{"formula": "ScMn4Ga8", "sg": "#139", "xc": "DFT (r2SCAN)", "density [g/cm³]": 6.95, "energy above competing phases [meV/atom]": 58, "cohesive energy [eV/atom]": 3.30, "states at Fermi level [per eV per atom]": 0.46}
{"formula": "Sc2InO2", "sg": "#139", "xc": "DFT (r2SCAN)", "shear modulus [GPa]": 34, "Young's modulus [GPa]": 88}
{"formula": "Mg5Mo2O8", "sg": "#147", "xc": "r²SCAN+U", "density [g/cm³]": 4.78, "energy above competing phases [meV/atom]": 17}
{"formula": "PbMnZrO5", "sg": "#55", "xc": "r²SCAN+U+rVV10", "energy of formation [eV/atom]": -2.39}
{"formula": "FeAlO3", "sg": "#161", "xc": "r²SCAN+U", "calculated band gap [eV]": 2.77}
{"formula": "Mg4NiMn3O8", "sg": "C222", "xc": "hybrid DFT (HSE06)", "calculated least direct gap [eV]": 3.65, "density [g/cm³]": 4.71, "energy above competing phases [meV/atom]": 38}
{"formula": "MgVSiO4(121) surface", "sg": "#74", "xc": "DFT (r2SCAN)", "remark": "may be polar", "surface energy [J/m2]": 1.79}
{"formula": "TaFe3", "sg": "#166", "xc": "DFT (r2SCAN)", "calculated band gap [eV]": 0.00}
{"formula": "chi-WCo3(10-11) surface", "xc": "DFT (r2SCAN)", "work function [eV]": 4.67}
{"formula": "CsAg2Fe3F12", "sg": "#1", "xc": "DFT (r2SCAN)", "magnetisation with spins free to turn [T]": 0.02, "net moment per magnetic atom with spins free to turn [μB]": 0.19}
{"formula": "Na2SnOsO6", "sg": "R3", "xc": "DFT (r2SCAN)", "volume [Å³/atom]": 12.9}
{"formula": "MoOCl2", "sg": "#71", "xc": "r²SCAN+DMFT on the frontier bands at 600 K", "instantaneous local moment along one axis by DMFT on the frontier bands [μB]": 1.3}
{"formula": "Cu4SnO4", "sg": "#1", "xc": "r²SCAN+rVV10", "density [g/cm³]": 6.46, "energy above competing phases [meV/atom]": 98, "cohesive energy [eV/atom]": 4.40, "states at Fermi level [per eV per atom]": 0.05}
{"formula": "CdAuS2", "sg": "#2", "xc": "DFT (r2SCAN)", "net moment [μB/atom]": 0.00}
{"formula": "Mn2Ir5AlB2", "sg": "P4/mbm", "xc": "DFT (r2SCAN)", "energy of formation [eV/atom]": -0.57}
{"formula": "RuSb2O6(211) surface", "sg": "#136", "xc": "DFT (r2SCAN)", "work function [eV]": 5.17}
{"formula": "breyite (CaSiO3)", "xc": "DFT (r2SCAN)", "bulk modulus [GPa]": 83, "experiment": "CaSiO3 (cubic perovskite, Pm-3m): bulk modulus 232 GPa (extrapolated to zero pressure, with K' = 4.8, multiple-anvil P-V-T)"}
{"formula": "CsAgSn2", "sg": "#227", "xc": "DFT (r2SCAN)", "volume [Å³/atom]": 36.4}
{"formula": "Cr2SnSe5", "sg": "#187", "xc": "r²SCAN+rVV10", "largest atomic moment [μB]": 2.94, "magnetisation [T]": 0.00, "lead of parallel spins over the best other order [meV per magnetic atom]": -3}
{"formula": "Ti4Ru3Cu3", "sg": "#123", "xc": "DFT (r2SCAN)", "volume [Å³/atom]": 13.8}
{"formula": "orthorhombic CrVO4", "sg": "#63", "xc": "r²SCAN+U", "largest altermagnetic splitting [eV]": 0.11, "mean altermagnetic splitting [eV]": 0.021, "lead of the best altermagnetic order over the best other [meV per magnetic atom]": 2.2}
{"formula": "KCoO2", "sg": "#122", "xc": "r²SCAN+U", "largest atomic moment [μB]": 2.74, "magnetisation [T]": 0.00, "lead of parallel spins over the best other order [meV per magnetic atom]": -305}
{"formula": "α-MnTe", "sg": "P63/mmc", "xc": "hybrid DFT (HSE06)", "calculated least direct gap [eV]": 2.14, "calculated band gap with spin-orbit coupling [eV]": 1.07, "experiment": "smallest direct gap 1.3 eV (NiAs type, approximate), band gap 1.3 eV (NiAs type)"}
{"formula": "ThVO4", "sg": "Cmc21", "xc": "hybrid DFT (HSE06)", "calculated least direct gap [eV]": 2.64, "density [g/cm³]": 8.05, "energy above competing phases [meV/atom]": 70}
{"formula": "CrV3O8", "sg": "#1", "xc": "r²SCAN+U", "density [g/cm³]": 4.71}
{"formula": "CuMgNiCoSe4", "sg": "#11", "xc": "r²SCAN+rVV10", "energy of formation [eV/atom]": -0.47}
{"formula": "MnGeO2(BO3)", "sg": "#14", "xc": "r²SCAN+U", "volume [Å³/atom]": 9.1}
{"formula": "zinc-blende SnC", "xc": "DFT (r2SCAN)", "volume [Å³/atom]": 16.1}
{"formula": "Sn2Ge2Te3", "sg": "R-3m", "xc": "DFT (r2SCAN)", "energy of formation [eV/atom]": -0.07}
{"formula": "NbO2F", "sg": "#160", "xc": "DFT (r2SCAN)", "net moment [μB/atom]": 0.00}
{"formula": "Tl3SrBiTe4", "sg": "Cm", "case": "(20-3) surface", "xc": "r²SCAN+rVV10", "remark": "may be polar", "surface energy [J/m2]": 0.34}
{"formula": "CdMn3Ti2O8", "sg": "#44", "xc": "hybrid DFT (HSE06)", "calculated band gap [eV]": 1.91}